Calculated properties

Cd₃PCl₃ (Pm, monoclinic) was studied in r2SCAN+D4, where its hole mass (harmonic mean over directions) equals 0.384 m_e.

Within MS2, Ca2Rh3Pt (R-3m) (remark: doubtful: it includes the strain energy of another functional's geometry) is found to have an energy of formation of -0.49 eV per atom.

Co2Pt2Ni3 (R-3m) was studied in DFT (r2SCAN), where its density of states within about 0.2 eV of the Fermi level equals 1.051 states/eV per atom, its spin polarisation near the Fermi level equals -71.47 % and its largest spin moment on one atom equals 2.062 μB.

L12 FePt₃ (Pm3̄m, cubic) was studied in PBEsol+DMFT (remark: not the ground state), where its computed band gap equals 0.00 eV.

Mo₃Ru₃Ga₂ (R3m, rhombohedral) was studied in r2SCAN+SOC, where its energy of formation equals -0.16 eV per atom.

CdAl₂Te₄ (P4̄2m, tetragonal) was studied in DFT (LDA), where its mean electron mass equals 0.27 electron masses.

Within r2SCAN+rVV10, CS14 (R-3m) (at 0.5 GPa) is found to have a mean electron mass of 0.60 electron masses.

Within DFT (r2SCAN), ZrNbPd₁₂Sb₂ (I4/mmm, tetragonal) is found to have a lattice constant a of 8.028 Å, a lattice constant c of 7.923 Å, a density of 11.09 g/cm³, a mean distance to the nearest neighbour of 2.784 Å, a shortest distance from Zr to its first shell of neighbours of 2.800 Å and a longest distance from Zr to its first shell of neighbours of 2.850 Å.